| Formula | Symmetry | Case | Theory | Workfunction [eV] |
|---|---|---|---|---|
| CaCoMnGe2(100) slab | I-4m2, no. 119 | 3.9 Å thin film | GAM | 3.5 |